Simulation summary

the BiS6Sc3 (100) surface in P21/m (outermost layer S, subsurface Sc and S, from the bulk band edges) was studied in r2SCAN meta-GGA, where its electron affinity (EA) equals 3.95 eV.
Within r2SCAN+U, the Fe2O7Rb8 (110) surface in P21/c (outermost layer Rb, subsurface O and Rb, from the bulk band edges) is found to have an electron affinity (EA) of 0.07 eV.
Within r2SCAN meta-GGA, the Cu2HgSSe3Si (010) surface in Cm (outermost layer Cu, subsurface Se, from the bulk band edges) is found to have an electron affinity (EA) of 5.03 eV.
the BrLaO (001) surface in P4/nmm (outermost layer Br, subsurface La, from the bulk band edges) was studied in HSE06 hybrid DFT, where its electron affinity (EA) equals 2.55 eV.
Within r2SCAN meta-GGA, the BaO2Zn (010) surface in Cmcm (outermost layer O, subsurface Ba, from the bulk band edges) is found to have an electron affinity (EA) of 2.09 eV.
Within HSE06 hybrid DFT, the GdPS (101) surface in Pnma (outermost layer Gd, subsurface Gd and S, from the bulk band edges) is found to have an electron affinity (EA) of 3.30 eV.
Within r2SCAN meta-GGA, the Eu2H4Pd (001) surface in Pnma (outermost layer EuPdH, subsurface H, from the bulk band edges) is found to have an electron affinity (EA) of 1.98 eV.
Within r2SCAN meta-GGA, the (100) surface of MgNb2S4 in Pnnm (ending in half a plane of MgNb2 over 2 S, 2 S, MgNb2 and 2 S, from the bulk band edges) is found to have an electron affinity (EA) of 3.44 eV.
the InIrSe3 (0001) surface in R-3 (outermost layer In, subsurface 3 Se, from the bulk band edges) was studied in HSE06 hybrid DFT, where its electron affinity (EA) equals 4.06 eV.
Within HSE06 hybrid DFT, the (100) surface of Tl2CO3 in C2/m (ending in Tl over Tl and CO3, from the bulk band edges) is found to have an electron affinity (EA) of 2.07 eV.
Within HSE06 hybrid DFT, the Ba2F8Ru (20-1) surface in C2/m (outermost layer F, subsurface F and Ba, from the bulk band edges) is found to have an electron affinity (EA) of 5.37 eV.
Within HSE06 hybrid DFT, the Mg6MnS8 (100) surface in Fm-3m (outermost layer S, subsurface Mg4S2, from the bulk band edges) is found to have an electron affinity (EA) of 4.66 eV.
the B2BaO6Zr (10-14) surface in R-3c (outermost layer O, subsurface B, O, O and BaZr, from the bulk band edges) was studied in r2SCAN meta-GGA, where its electron affinity (EA) equals 2.34 eV.
Within r2SCAN+rVV10, the RbS2Tb (10-14) surface in R-3m (outermost layer S, subsurface RbTb, from the bulk band edges) (remark: 4f levels left out) is found to have an electron affinity (EA) of 2.33 eV.
Within HSE06 hybrid DFT, the cristobalite-like GeSe2 (112) surface in I-42d (outermost layer 0.5 Se (out of 2 Se), subsurface Ge, from the bulk band edges) is found to have an electron affinity (EA) of 3.64 eV.
The (101) surface of AgCd2AlTe4 in I-42m (ending in half a plane of Ag over Te, from the bulk band edges) was studied in r2SCAN+rVV10, where its electron affinity (EA) equals 4.01 eV.
the AuCuSe4 (10-1) surface in P21/m (outermost layer Se, subsurface 2 Se, from the bulk band edges) was studied in r2SCAN meta-GGA, where its electron affinity (EA) equals 5.05 eV.
The (001) surface of CuZn2InSe4 in I-42m (ending in half a plane of Zn over 2 Se, from the bulk band edges) was studied in r2SCAN meta-GGA, where its electron affinity (EA) equals 4.25 eV.
the ordered GeTe0.75S0.25 (010) surface in P2/c (outermost layer Te, subsurface Te and 2 Ge, from the bulk band edges) was studied in HSE06 hybrid DFT, where its electron affinity (EA) equals 3.83 eV.
the BaNb2O11V2 (01-12) surface in R-3m (outermost layer half a plane of O, subsurface O, from the bulk band edges) was studied in HSE06 hybrid DFT, where its electron affinity (EA) equals 6.28 eV.
the BeHgTe2 (101) surface in I-42d (outermost layer half a plane of Te, subsurface Hg, from the bulk band edges) was studied in HSE06 hybrid DFT, where its electron affinity (EA) equals 3.90 eV.
Within r2SCAN meta-GGA, the MnNdOP (102) surface in P4/nmm (outermost layer MnO, subsurface P, from the bulk band edges) (remark: 4f levels left out) is found to have an electron affinity (EA) of 2.98 eV.
the CaFe2O4 (100) surface in Pnma (outermost layer Ca, subsurface O, from the bulk band edges) was studied in r2SCAN+U, where its electron affinity (EA) equals 2.64 eV.
Within r2SCAN+U, the (010) surface of InV2O6 in P-1 (ending in O over V, from the bulk band edges) is found to have an electron affinity (EA) of 4.57 eV.